When tetragonal CoNi (P4/nmm) (periodic 2/2 multilayer) is calculated with MEAM (force field), the volume is 11.0 Å³/atom.
We ran N12 on CrRuFeGa (F-43m) and found that its volume is 12.1 Å³/atom.
When monoclinic Hg₂Mg₄S₂Te₃Se (Cm) is calculated with PET-OMAD-S (machine-learned potential), the volume is 28.9 Å³/atom.
When monoclinic ordered BaZn₀.₅Hg₀.₅O₂ (P2/m) (periodic 1/1 multilayer) is calculated with SevenNet-l3i5 (machine-learned potential), the volume is 24.2 Å³/atom.